Computed values

Compound  Method  Result
a Σ5 twist (100) grain boundary in Cu, second form, with its tight atom taken out  PET-MAD (a learned potential)  segregation energy normalised per defect -0.226 eV; γ$_{GB}$ 1.54 J m-2; GB expansion e$_{GB}$ 0.592 Å
a Σ11(113) grain boundary in Cu with O in hole 1  LDA (Quantum ESPRESSO, on a learned potential's structure, mesh ang: 48)  segregation energy normalised per defect -0.671 eV; γ$_{GB}$ -0.664 J m-2
Cu Σ7(123) GB with S interstitials at sites 1 and 2  DFT-r2SCAN  segregation energy normalised per defect -1.18 eV; GB expansion e$_{GB}$ 1.63 Å; resistance-area product 1.506 fΩ m²
Σ13(320) Mo grain boundary with S at interstitial site 1, a vacancy at the spacious site and substitutional S at the tight site  PET-MAD (a learned potential)  segregation energy normalised per defect -2.12 eV; GB expansion e$_{GB}$ 0.903 Å
Σ17(530) grain boundary in Cu (structure 2) with C at interstitial site 2 and substitutional C at the large-volume site  PET-MAD (a learned potential)  segregation energy normalised per defect -0.556 eV; γ$_{GB}$ 0.798 J m-2; GB expansion e$_{GB}$ 0.702 Å
Ru (20$\bar{2}$3) GB with C (site 2) and S (site 3) interstitials and S substituting for Ru at the tight site  r2SCAN (our DFT code, relaxing)  segregation energy normalised per defect -1.16 eV; GB expansion e$_{GB}$ 1.19 Å; resistance-area product 1.226 fΩ m²
Σ3(111) grain boundary in Co with substitutional C at the tight site (4-fold supercell)  PET-OMATPES (a learned potential)  segregation energy normalised per defect 1.29 eV; γ$_{GB}$ 1.09 J m-2; GB expansion e$_{GB}$ 0.511 Å
second variant of the (11$\bar{2}$4) grain boundary in ruthenium with sulfur occupying interstice 2  PET-MAD (a learned potential)  segregation energy normalised per defect -1.57 eV; GB expansion e$_{GB}$ 0.576 Å
C-decorated (10$\bar{1}$1) grain boundary of Ru (interstitial site no. 1)  PET-MAD (a learned potential)  segregation energy normalised per defect -0.456 eV; GB expansion e$_{GB}$ 0.437 Å
a Σ17(410) grain boundary in W with C in hole 1  PET-MAD (a learned potential)  segregation energy normalised per defect -2.58 eV; GB expansion e$_{GB}$ 0.333 Å
Ru (10$\bar{1}$4) GB with one vacancy at the open site and one at the compressed site  PET-MAD (a learned potential)  segregation energy normalised per defect -0.78 eV; γ$_{GB}$ 3.23 J m-2; GB expansion e$_{GB}$ 0.827 Å
Σ27(115) cobalt grain boundary with hydrogen segregated to interstitial position 1 and silicon to the tight substitutional position  PET-OMATPES (a learned potential)  segregation energy normalised per defect -0.356 eV; γ$_{GB}$ 0.498 J m-2; GB expansion e$_{GB}$ 0.806 Å